First-principles data

Formula & Symmetry & Method & Remark & Result \\
\hline
Y6Au4AlGa & Pmmm & PET-OMat-S (machine-learned potential) & - & volume per atom 23 Å^3/atom \\
hexagonal BaAu3Ni2 & #191 & r2SCAN+rVV10 & doubtful: the cells may be in different spin or electronic states, so their differences needn't come from the stated change & electronic density of states near the Fermi level (within about 0.2 eV) 0.558 states/eV per atom \\
trigonal Ca3Nb2TiO9 & #164 & r2SCAN meta-GGA & - & computed band gap 0.0 eV \\
tetragonal Pt5CuP & #123 & r2SCAN meta-GGA & - & formation energy from the elements -0.3 eV/atom \\